DFT results

At the DFT-r2SCAN level, CsYHgBr6 (P312) (at 2 GPa) shows a change in volume of -14.08 %.

At the DFT-HSE06 level, Cs2SrF4 (I4/mmm, tetragonal) (2 GPa) shows a change in volume of -5.441 %.